Computed values

Formula  System  Functional  Remark  Arrhenius activation energy at 250 °C, relative to the adsorbed state [eV]  log₁₀ of the Arrhenius prefactor for the surface reaction starting from the adsorbed state, in s⁻¹, at 250 °C  Base-10 logarithm of the unimolecular rate constant from the adsorbed state in s⁻¹ at 250 °C  log10 of the forward turnover frequency in s⁻¹ at 250 °C, neglecting the reverse reaction
bare TiN(100)  reaction TiCl4 → TiCl3* + Cl* at a full inhibitor layer of butanethiol (bound by BuSH → C4H9S* + ½ H2; 5.6 per nm²), 1.78 nm² cell, gas at 10 Pa  transition-state theory on r²SCAN+rVV10  not checked against measurements; from a constrained structure, not a true saddle; the inhibitors move aside, over an unknown barrier; the reference layer relaxed to a lower form; the top may be a constrained point on the way into the layer; with estimated vibrations  2.69  12.1  -13.8  -23.2